{"formula": "Co2CrGaO6", "sg": "R3", "xc": "PBEsol+SOC", "magnetic moment per atom [μB per atom]": 0.3}
{"formula": "Mn4N (tetramanganese nitride)", "sg": "Pm-3m", "case": "uniaxial strain ∥ [111]: -0.8%", "xc": "HSE", "magnetic moment per atom [μB per atom]": 3.1, "observed": "unstrained Mn4N (Pm-3m): saturation moment per atom 0.194 μB"}
{"formula": "Fe2Co5Ni3", "sg": "P3m1", "case": "constrained to the Ru2Co5Ni3 lattice", "xc": "r²SCAN", "magnetic moment per atom [μB per atom]": 1.7}
{"formula": "U2RhIn8", "sg": "P4/mmm", "xc": "HSE", "remark": "not the ground state", "magnetic moment per atom [μB per atom]": 0.5}
{"formula": "Ta4RhFe3", "sg": "P4/mmm", "xc": "HSE", "magnetic moment per atom [μB per atom]": 0.6}
{"formula": "MnFeCo2Ni4", "sg": "Pmm2", "case": "under biaxial strain of -3% in the (001) plane", "xc": "revTPSS", "magnetic moment per atom [μB per atom]": 1.5}
{"formula": "CoNi12Cu3", "sg": "P4/mmm", "xc": "GGA-PBEsol", "magnetic moment per atom [μB per atom]": 0.5}
{"formula": "Fe3Ni2", "sg": "P4/mmm", "case": "+1.6% strain along [100], no Poisson relaxation", "xc": "r²SCAN", "magnetic moment per atom [μB per atom]": 2.0, "observed": "unstrained Fe0.6Ni0.4 (alloy, Fm-3m): saturation moment per atom 1.82 μB"}
{"formula": "Hf2FeCo6", "sg": "C2/m", "case": "under biaxial strain of +2% in the (010) plane", "xc": "r²SCAN", "magnetic moment per atom [μB per atom]": 1.2}
{"formula": "Co6BGa2", "sg": "P-62m", "case": "FM", "xc": "GGA-PBEsol", "magnetic moment per atom [μB per atom]": 0.7}
{"formula": "FeCo4Pd2Pt3", "sg": "Pmm2", "case": "at 5 gigapascals", "xc": "GGA-PBEsol", "magnetic moment per atom [μB per atom]": 1.2}
{"formula": "Fe4CuAl5", "sg": "P4/mmm", "xc": "GGA-PBEsol", "magnetic moment per atom [μB per atom]": 0.2}
{"formula": "YPt2Ni", "sg": "P4/mmm", "xc": "LDA", "magnetic moment per atom [μB per atom]": 0.0}
{"formula": "Sr2FeZnO6", "sg": "Fm-3m", "case": "at 9 gigapascals", "xc": "GGA-PBEsol", "magnetic moment per atom [μB per atom]": 0.4}
{"formula": "GaMnIr2", "sg": "P4/mmm", "case": "spins parallel", "xc": "GGA-PBEsol", "magnetic moment per atom [μB per atom]": 1.0}
{"formula": "Li14Mn2O9", "sg": "P-3", "case": "under biaxial strain of +1% in the (0001) plane", "xc": "PBEsol+U", "magnetic moment per atom [μB per atom]": 0.4}